crystal; symmetry; method; result
Ag1 Cr1 Ge1 Se3; #63; r²SCAN; "hole effective mass along the b axis 1.2 m₀; c-axis hole mass mh,c 1.8 m₀; a-axis hole effective mass 2.4 m₀"
NaTlCdCl6; P-31c; r²SCAN+rVV10; "hole effective mass in the ab plane 11 m₀; c-axis hole mass mh,c 8.4 m₀"